formula & space group & case & method & remark & energy of substitution [eV] \\
\hline
MgCu2SnSe4 & I-4 & Bi substituting for Sn, 1 in 4 & r2SCAN & - & 1.0 \\
MgAl2O4 spinel & Fd-3m & Ni substituting for Mg, 1 in 8 & PBEsol & doubtful: the run may have ended in a false, metastable or unconverged electronic or spin state & 5.2 \\
Ba3Pd2Zn4 & C2/m & Ni substituting for Zn (next to 1 Pd and 2 Zn), 1 in 12 & BLYP & doubtful: it includes the strain energy of another functional's geometry & 0.6 \\
trigonal indium antimonide InSb & P3m1, no. 156 & Pd substitutional on In, 1-in-18 replacement & HSE06 & doubtful & 1.2 \\
hexagonal Cs$_4$Rb$_2$SbBi & P$\bar{6}$m2, no. 187 & Sr substitutional on Cs (next to 1 Bi, 4 Cs, 3 Rb and 3 Sb), 1-in-16 replacement & HSE06 & doubtful: it includes the strain energy of another functional's geometry & 0.2 \\
trigonal ordered TaWS$_{0.5}$Se$_{3.5}$ & P3m1, no. 156 & Sb substitutional on Se (site 3 of 7), 1-in-21 replacement & optB88-vdW & doubtful: it includes the strain energy of another functional's geometry & 2.2 \\
rhombohedral tantalum sulfide TaS$_2$ & R$\bar{3}$m, no. 166 & Pt substitutional on Ta, 1-in-8 replacement & PET-OMAD-S (machine-learned potential) & doubtful: it includes the strain energy of another functional's geometry & 2.7 \\
monoclinic potassium strontium zinc sulfide K$_2$SrZn$_2$S$_4$ & C2/m, no. 12 & Se substitutional on S (3-fold site), 1-in-24 replacement & HSE06 & - & 0.1 \\